We ran r²SCAN+rVV10 on orthorhombic BaYAgTe2S in Cmcm and found that its mean Bader charge (Ag) is 0.12 e, its mean Bader charge (Ba) is 1.43 e, its mean Bader charge (Y) is 1.92 e, its mean Bader charge (Te) is -1.13 e and its mean Bader charge (S) is -1.22 e.

We ran r2SCAN on La2Zr3Zn2 in R3m and found that its mean Bader charge (La) is 1.00 e, its mean Bader charge (Zr) is 0.07 e and its mean Bader charge (Zn) is -1.11 e.

We ran r2SCAN on monoclinic TlSnF7 in P2_1/c and found that its mean Bader charge (Tl) is 2.08 e, its mean Bader charge (Sn) is 2.88 e and its mean Bader charge (F) is -0.71 e.

When orthorhombic Na2Hg(HF2)F4 in Pnnm is calculated with r2SCAN, the mean Bader charge (Na) is 0.91 e, the mean Bader charge (Hg) is 1.60 e, the mean Bader charge (H) is 0.73 e and the mean Bader charge (F) is -0.69 e.

When Au4Ge in Cmmm is calculated with r2SCAN, the mean Bader charge (Au) is -0.16 e and the mean Bader charge (Ge) is 0.62 e.

We ran r²SCAN+U on Ra2MgPuO6 in Fm-3m and found that its mean Bader charge (Ra) is 1.62 e, its mean Bader charge (Mg) is 1.77 e, its mean Bader charge (Pu) is 2.60 e and its mean Bader charge (O) is -1.27 e.

We ran r²SCAN+rVV10 on orthorhombic RbZnSbTe3 in Cmcm and found that its mean Bader charge (Rb) is 0.79 e, its mean Bader charge (Zn) is 0.54 e, its mean Bader charge (Sb) is 0.71 e and its mean Bader charge (Te) is -0.68 e.

When tetragonal Ra2ZnGe2O7 in P-42_1m is calculated with r2SCAN, the mean Bader charge (Ra) is 1.68 e, the mean Bader charge (Zn) is 1.34 e, the mean Bader charge (Ge) is 2.40 e and the mean Bader charge (O) is -1.36 e.

We ran r2SCAN on tetragonal Zr6AgAl in I4/mmm and found that its mean Bader charge (Zr) is 0.37 e, its mean Bader charge (Ag) is -1.28 e and its mean Bader charge (Al) is -0.91 e.

We ran r²SCAN+U+rVV10 on C4H8MnN2O6 in C2/c and found that its mean Bader charge (N) is -1.36 e, its mean Bader charge (H) is 0.30 e, its mean Bader charge (Mn) is 1.61 e, its mean Bader charge (C) is 1.63 e and its mean Bader charge (O) is -1.30 e.

When hexagonal VMnB4 in P6/mmm is calculated with r2SCAN, the mean Bader charge (V) is 1.34 e, the mean Bader charge (Mn) is 0.96 e and the mean Bader charge (B) is -0.57 e.

When monoclinic Ag4Cu2F9 in C2/c is calculated with r²SCAN+U, the mean Bader charge (Ag) is 0.92 e, the mean Bader charge (Cu) is 1.42 e and the mean Bader charge (F) is -0.72 e.

We ran r2SCAN on orthorhombic CrThSe3 in Pnma and found that its mean Bader charge (Cr) is 1.09 e, its mean Bader charge (Th) is 2.25 e and its mean Bader charge (Se) is -1.12 e.

We ran r2SCAN on TmAu4 in I4/m and found that its mean Bader charge (Tm) is 1.78 e and its mean Bader charge (Au) is -0.45 e.

When orthorhombic C7H6Cl3NO in P2_12_12_1 is calculated with r²SCAN+rVV10, the mean Bader charge (C) is 0.35 e, the mean Bader charge (H) is 0.08 e, the mean Bader charge (O) is -1.17 e, the mean Bader charge (N) is -1.31 e and the mean Bader charge (Cl) is -0.17 e.

When triclinic CoNi7Pt4 in P-1 is calculated with r2SCAN, the mean Bader charge (Co) is 0.45 e, the mean Bader charge (Ni) is 0.24 e and the mean Bader charge (Pt) is -0.53 e.

We ran r2SCAN on KSbO3-type Bi3Ru3O11 and found that its mean Bader charge (Bi) is 2.04 e, its mean Bader charge (Ru) is 1.86 e and its mean Bader charge (O) is -1.06 e.

When tetragonal LaYIn2 in P4/mmm is calculated with r2SCAN, the mean Bader charge (La) is 1.15 e, the mean Bader charge (Y) is 1.43 e and the mean Bader charge (In) is -1.29 e.

When hexagonal MgZr6Bi2 in P-62m is calculated with r2SCAN, the mean Bader charge (Mg) is 1.31 e, the mean Bader charge (Zr) is 0.39 e and the mean Bader charge (Bi) is -1.71 e.

We ran r²SCAN+rVV10 on monoclinic BaRhPdBi2 in P2_1/m and found that its mean Bader charge (Ba) is 1.27 e, its mean Bader charge (Rh) is -0.75 e, its mean Bader charge (Pd) is -0.55 e and its mean Bader charge (Bi) is 0.02 e.

We ran r²SCAN+rVV10 on BaSn2S5 in Pccn and found that its mean Bader charge (Ba) is 1.54 e, its mean Bader charge (Sn) is 1.64 e and its mean Bader charge (S) is -0.96 e.

We ran r2SCAN on monoclinic Y3Ni4Zn7 in C2/m and found that its mean Bader charge (Y) is 1.67 e, its mean Bader charge (Ni) is -0.79 e and its mean Bader charge (Zn) is -0.26 e.

When tetragonal NbMnSi in P4/nmm is calculated with r2SCAN, the mean Bader charge (Nb) is 0.97 e, the mean Bader charge (Mn) is 0.15 e and the mean Bader charge (Si) is -1.12 e.

We ran r2SCAN on tetragonal FeCo5 in P4/mmm and found that its mean Bader charge (Fe) is 0.19 e and its mean Bader charge (Co) is -0.04 e.

When monoclinic MgPtAl3 in P2_1/m is calculated with r2SCAN, the mean Bader charge (Mg) is 1.51 e, the mean Bader charge (Pt) is -4.43 e and the mean Bader charge (Al) is 0.97 e.

We ran r2SCAN on triclinic Hf15SiO32 in P1 and found that its mean Bader charge (Hf) is 2.74 e, its mean Bader charge (Si) is 3.30 e and its mean Bader charge (O) is -1.39 e.

We ran r2SCAN on orthorhombic SrAgSn3 in Cmcm and found that its mean Bader charge (Sr) is 1.45 e, its mean Bader charge (Ag) is -0.60 e and its mean Bader charge (Sn) is -0.28 e.

When Ag4Co2F9 in C2/c is calculated with r²SCAN+U, the mean Bader charge (Ag) is 0.86 e, the mean Bader charge (Co) is 1.66 e and the mean Bader charge (F) is -0.75 e.

When cubic PdAgZnGa in F-43m is calculated with r2SCAN, the mean Bader charge (Pd) is -0.62 e, the mean Bader charge (Ag) is -0.22 e, the mean Bader charge (Zn) is 0.44 e and the mean Bader charge (Ga) is 0.41 e.

We ran r2SCAN on tetragonal Zr3Pt12Al in P4/mmm and found that its mean Bader charge (Zr) is 1.96 e, its mean Bader charge (Pt) is -0.66 e and its mean Bader charge (Al) is 2.08 e.

We ran r2SCAN on cubic La12Co6Ag in Im-3 and found that its mean Bader charge (La) is 0.83 e, its mean Bader charge (Co) is -1.32 e and its mean Bader charge (Ag) is -1.50 e.

We ran r2SCAN on orthorhombic ZrV5Mo6 in Immm and found that its mean Bader charge (Zr) is 0.98 e, its mean Bader charge (V) is 0.63 e and its mean Bader charge (Mo) is -0.69 e.